DFT results

GaFe2La (space group P63/mmc, hexagonal) by MACE-MPA-0 (machine-learned potential) => formation energy from the elements -0.17 eV per atom
ZnHgCdSe3 (space group P3m1, trigonal), constrained to the CdHgZnS3 lattice by DFT-HSE06 => theoretical energy band gap 1.00 eV
Al6VTa (space group Cmmm, orthorhombic), (010) in-plane biaxial strain of +1% by PET-OMat-S (machine-learned potential) => average volume per atom 15.7 A^3/atom
AgPd2S4 (space group P2/m, monoclinic) by r²SCANh => theoretical minimum direct energy gap 1.016 eV
Ge2S3Se, two-dimensional (2D) nanosheet by HSEsol => electron affinity 5.60 eV
AgCo6Ni (space group P4/mmm, tetragonal) by optPBE-vdW => density of states within about 0.2 eV of the Fermi energy 1.234 states/eV per atom, spin polarization around the Fermi energy -76.40 %, maximum site-projected spin moment 1.709 μ_B
Mo8Al (space group I4/mmm, tetragonal) by PET-OMat-S (machine-learned potential) => lowest zone-center optical phonon frequency (negative if imaginary) 138.2 1/cm
Ru2LaSrGe2 (space group P4mm, tetragonal) by DFT-PBEsol => average volume per atom 22.0 A^3/atom
δ-Al3Pd2, +2% axial strain along [1-100] at fixed cross-section by DFT-r2SCAN => density of states within about 0.2 eV of the Fermi energy 0.217 states/eV per atom, ΔE vs. the undeformed cell 4.471 meV/atom, uniaxial stress (+ tensile, − compressive) 4.400 GPa
BaMnAs2O8 (space group C2/m) by vdW-DF-cx => maximum site-projected spin moment 2.632 μ_B
MoTi4Si3 (space group Cmmm, orthorhombic), pressure: 2 GPa by DFT-r2SCAN => a-axis lattice constant 5.620 Å, lattice parameter b 11.59 Å, unit-cell edge length c 3.583 Å, density 5.290 g/cm^3, average nearest-neighbour interatomic distance 2.658 Å, minimum distance from Si to its nearest neighbors 2.637 Å
Ga4SeS3 (space group Cmmm, orthorhombic) by optPBE-vdW => density of states within about 0.2 eV of the Fermi energy 0.416 states/eV per atom